DFT results

[CCSD(T)//PBE0-D3(BJ)] the gas-phase reaction [In(OMe)3]2 → 2 In(OMe)3 (remark: not checked against measurements): ΔH_diss at 298 K = 232.5 kJ/mol
[DFT (PBEsol)] SrTiO₃ (perovskite, 4 f.u. cell, 1 Ba in place of Sr), (111) film at 0% biaxial strain, space group Pm, pseudocubic axes a ≤ b ≤ c, single domain at 0 K and fixed strain (remark: the same calculation in r2SCAN+rVV10 missed its lab check; for one orientation of the dopants; seems to include a switch that may be irreversible; the cell is polar, so this may be a frozen ferroelectric's response; r2SCAN+rVV10 missed a lab check of how strain shifts anatase's soft mode; omits the quantum motion that keeps real SrTiO3 non-polar): field-induced polarization perpendicular to the film at 1 MV/cm, for the softer field polarity = 44.31 μC/cm², out-of-plane W_st at 1 MV/cm (softer field polarity) = 4.48 J/cm³